Computed values

With ωB97M-V/SMD//B3LYP-D4, we obtain for the second intermediate (Int2) in aqueous HF/H$_{3}$O⁺ cleavage of the Zr-O bond in the Zr(OH)F$_{2}$-OZr(OH)$_{3}$ ZrO$_{2}$ cluster model (3 further explicit waters, etchant at 1 mol/L, its parts already together, a path on which the metal first binds the new group; at this point: with the bond whole and a new group other than water on the metal) a WBI(Zr–O_leaving) of 0.50, an intrinsic atomic orbital partial charge on the central zirconium atom of 1.92 e and a charge of the departing O atom in the intrinsic atomic orbital basis of -0.81 e.
With ωB97M-V/SMD//B3LYP-D4, we obtain for the fourth transition state in the aqueous cleavage of the Zr-O bond of Zr(OH)3-OSi(OH)3 (a cluster model of a silicate of Zr) by H2O2 (keeping its O-O bond) (3 further explicit waters, etchant at 1 mol/L, a path on which the metal first binds the new group; at this point: 2 H transfers) a WBI(Zr–O_leaving) of 0.30, an intrinsic atomic orbital partial charge on the central zirconium atom of 1.71 e and a charge of the departing O atom in the intrinsic atomic orbital basis of -0.91 e.